Calculated properties

Q: What does PBE give for TeI₄ (tellurium tetraiodide) (#141)?
A: The ΔEf is -0.12 eV/atom.
In experiments on TeI4 (phase not stated), the formation enthalpy is -42.16 kJ/mol (298.15 K, e.m.f.).

Q: What does vdW-DF3-opt2 give for CaI2 (P-3m1)?
A: The ΔEf is -1.66 eV/atom.
As measured, it has a formation enthalpy of -128.3 kcal/mol (298 K).

Q: What does r²SCAN0 give for Tl₃AsS₄ (#62)?
A: The ΔEf is -0.42 eV/atom.

Q: What does vdW-DF2 give for pyrite-type rhodium diselenide?
A: The ΔEf is -0.33 eV/atom.

Q: What does PBE give for Rb2Cu2TiS4 (P42/mcm)?
A: The ΔEf is -1.07 eV/atom.

Task: estimate the vdW-DF-cx result for CrB-type YSi (Cmcm).
Answer: ΔEf -0.93 eV/atom
In experiments on it, the formation enthalpy is -135 kJ/mol (298 K).

Q: What does PBE+D3 give for cubic elpasolite Cs₂KMnF₆?
A: The ΔEf is -2.77 eV/atom.

Q: What does PBE give for cubic zirconium oxide?
A: The ΔEf is -3.35 eV/atom.
Measurements on ZrO2 (phase not stated) find a formation enthalpy of -1097.5 kJ/mol, or -3.7915 eV/atom (single crystal, 298.15 K, combustion calorimetry).